At the r²SCAN level, MgZrRh (P4/nmm) shows a formation enthalpy of -0.56 eV atom⁻¹. At the r²SCAN level, Rh3Sn (P63/mmc) shows a formation enthalpy of -0.27 eV atom⁻¹. According to r²SCAN, FeCo2B (Pnma) has a formation enthalpy of -0.18 eV atom⁻¹. According to HSE06, In2Ge2O7 (C2/m) has a formation enthalpy of -1.69 eV atom⁻¹. According to r²SCAN, Cs6RbS (C2/c) has a formation enthalpy of -0.45 eV atom⁻¹. Experimentally, Co2P (Pnma) has a formation enthalpy of -196 kJ/mol, or -0.677 eV/atom (298 K). At the r²SCAN level, Co2P (Pnma) shows a formation enthalpy of -0.41 eV atom⁻¹. At the r²SCAN level, Ti3Al2O (P4132) shows a formation enthalpy of -1.28 eV atom⁻¹. At the HSE06 level, Hg2ZnS3 (Cc) shows a formation enthalpy of -0.48 eV atom⁻¹.